First-principles data

[LDA (VWN)] Cd3GeN in Pm-3m: density of states within about 0.2 eV of the Fermi level = 0.481 states/eV per atom
[r²SCAN] Si2CSn in Fmm2, -1.5% biaxial strain in the (010) plane (remark: without LO-TO splitting): highest zone-center phonon frequency = 696 cm-1